{"formula": "C6H6CuN2O4", "sg": "C2/c, monoclinic", "xc": "r²SCAN+rVV10", "copper phonon band centre [cm^-1]": 197, "carbon phonon band centre [cm^-1]": 872, "oxygen phonon band centre [cm^-1]": 463, "nitrogen phonon band centre [cm^-1]": 746, "hydrogen phonon band centre [cm^-1]": 1662}
{"formula": "BiNbO4", "sg": "P-1", "xc": "DFT-r2SCAN", "pressure dependence ∂νi/∂P of the highest-frequency vibration [cm-1/GPa]": 2.4, "Grüneisen constant of the highest-frequency vibration": 0.23, "lowest mode gamma of vibrations at 50 cm-1 or higher": -1.1, "bulk modulus of elasticity [GPa]": 86}